Computed values

| compound | space group | case | functional | result |
|---|---|---|---|---|
| covellite copper(II) sulfide | P6_3/mmc | (0001) face | r2SCAN | specific surface energy 0.46 J m⁻² |
| Ag2CdO4 | I41/amd | - | HSE06 | electron complexity factor (HSE06) 6.4; HSE06 electron effective mass along the lightest direction 0.82 m0; effective mass m* of electrons along the axis of largest mass from the HSE06 hybrid functional 10.57 m0; smallest HSE06-calculated vertical energy difference between the electron band and the next band near the CB edge 0.00 eV; assured Nv*K* for electrons (HSE06) 6.4; assured DOS mass md* for electrons from HSE06 4.11 m0 |
| monoclinic zinc antimony nitride | C2/m | - | r2SCAN | r2SCAN high-frequency relative permittivity 7.81 |
| triclinic Mo2 O11 Sb2 | P-1 | - | r2SCAN | crystal density 5.64 g cm⁻³; energy above the convex hull of competing phases 26 meV per atom; cohesion energy 4.91 eV atom⁻¹ |
| orthorhombic Se4 Si1 Sn2 | P2_12_12_1 | (010) face | r2SCAN+rVV10 | specific surface energy 0.25 J m⁻² |
| trigonal C7 Ta6 Zr3 | P-31m | - | r2SCAN | shear elastic modulus 125 GPa; tensile modulus 322 GPa |
| chalcopyrite lithium aluminum telluride | - | - | r2SCAN+rVV10 | average volume per atom 29.7 Å³ per atom |
| Pd2AuHg | P4/mmm | - | r2SCAN | average volume per atom 16.8 Å³ per atom |
| tetragonal Te2 Tl1 | I4/mcm | (101) face | r2SCAN | specific surface energy 0.16 J m⁻² |
| BaSrPdTiO6 | F-43m | - | r2SCAN | magnetic moment 0.00 Bohr magnetons per atom |
| rhombohedral In2 N3 Ti4 | R-3m | no spin | r2SCAN | crystal density 6.49 g cm⁻³; cohesion energy 5.59 eV atom⁻¹; N(EF) 0.37 per eV per atom |
| ScNb2N3 | C2/m | - | r2SCAN | formation energy from the elements -1.55 eV atom⁻¹ |
| trigonal Be1 H1 Sb1 Sr1 | P3m1 | - | r2SCAN | crystal density 4.74 g cm⁻³; energy above the convex hull of competing phases -89 meV per atom; cohesion energy 3.34 eV atom⁻¹ |
| rhombohedral C6 In4 Zr9 | R-3m | (0001) face, slab: large | RPBE | ΔE_ads(CO) at the RPBE level -0.01 eV |
| rhombohedral copper metasilicate | R-3 | - | a learned potential, on a structure that the potential relaxed and DFT didn't | equilibrium volume V0 from ML force field relaxation only (no DFT relaxation) 15.46 Å³ per atom; MLIP formation energy (MLIP-relaxed structure, no DFT relaxation) -2.191 eV atom⁻¹; energy relative to competing phases from a machine-learning potential, on a geometry optimized with the potential but not with DFT 27 meV per atom |
| monoclinic O13 Sr2 Ti6 | C2/m | - | r2SCAN+U | bulk modulus B0 134 GPa |